Calculations on monoclinic HfTiSSe3 in Pm with rVV10 yield a N(E) within ~0.2 eV of E_F of 0.157 states/eV per atom.
Calculations on the (001) surface of Au2Ag3 in C2/m (13.6 Å film) with vdW-DF-cx yield a N(E) within ~0.2 eV of E_F of 0.258 states/eV per atom.
With rev-vdW-DF2, we obtain for the (110) cubic CaZn surface in Pm-3m (15.3 Å thick) a N(E) within ~0.2 eV of E_F of 0.802 states/eV per atom.
With GGA-PBEsol, we obtain for a (11-20) film of La2PdCuO6 (about 8 Å thick) a N(E) within ~0.2 eV of E_F of 0.323 states/eV per atom, a degree of spin polarisation around E_F of 4.64 % and a maximum local spin moment of 0.087 μB.
With optB88-vdW, we obtain for the (11-20) trigonal HfTi3As2P2 surface in P3m1 (5.3 Å thick) a N(E) within ~0.2 eV of E_F of 0.546 states/eV per atom.
Calculations on the (101) surface of Y4Sc3 in I4/mmm (10.2 Å film) with r²SCAN yield a N(E) within ~0.2 eV of E_F of 1.629 states/eV per atom.
Calculations on the (11-20) rhombohedral Zr4CuC2N surface in R-3m (8.2 Å thick) with r²SCAN yield a N(E) within ~0.2 eV of E_F of 0.409 states/eV per atom.
Calculations on orthorhombic CaMg5Cu2 in Immm with GGA-PBEsol yield a N(E) within ~0.2 eV of E_F of 0.476 states/eV per atom.
With r²SCAN, we obtain for a slab model of the (0001) surface of Rh (elemental rhodium) (ca. 13 Å thick) a N(E) within ~0.2 eV of E_F of 1.651 states/eV per atom.
With N12, we obtain for the (100) tetragonal Ti6CoCu surface in I4/mmm (10.5 Å thick) a N(E) within ~0.2 eV of E_F of 1.313 states/eV per atom.
Calculations on the (110) cubic NbNiCuAl surface in F-43m (8.5 Å thick) with r²SCAN yield a N(E) within ~0.2 eV of E_F of 0.502 states/eV per atom.
With GGA-PBEsol, we obtain for the (010) monoclinic CoCu3 surface in C2/m (7.4 Å thick) a N(E) within ~0.2 eV of E_F of 0.852 states/eV per atom, a degree of spin polarisation around E_F of -57.04 % and a maximum local spin moment of 1.688 μB.